Calculations on Cu4GaSn (space group Cmcm) with DFT-r2SCAN yield a calculated band gap with spin-orbit coupling of 0.00 eV. With DFT-HSE06, we obtain for Ca₂Sn₂AsP (space group P4mm) a calculated band gap with spin-orbit coupling of 0.00 eV. With DFT-HSE06, we obtain for LaIrPN (space group P4/nmm) a calculated band gap with spin-orbit coupling of 0.00 eV. Calculations on Rb₃ZrSb₂Te₆ (space group C2/m) with r²SCAN+rVV10 yield a calculated band gap with spin-orbit coupling of 0.00 eV. Calculations on CaPt₂Sb₂ (space group P2₁/m) with DFT-HSE06 yield a calculated band gap with spin-orbit coupling of 0.00 eV. Calculations on La₃Pt (space group Pnma) with DFT-r2SCAN yield a calculated band gap with spin-orbit coupling of 0.00 eV. With DFT-HSE06, we obtain for Pd₅Sb₂Se₂ (space group C2/m) a calculated band gap with spin-orbit coupling of 0.00 eV. With DFT-r2SCAN, we obtain for La₃Pt₃Ge (space group C2/m) a calculated band gap with spin-orbit coupling of 0.00 eV. Calculations on TiIr₂Be (space group Fm3̄m) with DFT-r2SCAN yield a calculated band gap with spin-orbit coupling of 0.00 eV. With DFT-HSE06, we obtain for TiSnTe4 (space group P2/m) a calculated band gap with spin-orbit coupling of 0.00 eV. With DFT-r2SCAN, we obtain for Mg5HfAu6 (space group Immm) a calculated band gap with spin-orbit coupling of 0.00 eV. With r²SCAN+rVV10, we obtain for Au₂SnBi (space group R3m) a calculated band gap with spin-orbit coupling of 0.00 eV.